First-principles data

Crystal  Space group  Theory  Minimum iridium–tin bond distance d_min [angstrom]  Minimum magnesium–iridium bond distance d_min [angstrom]  Minimum calcium–iridium bond distance d_min [angstrom]
Ca2MgIr4Sn3  #115  DFT-r2SCAN  2.60  2.66  3.30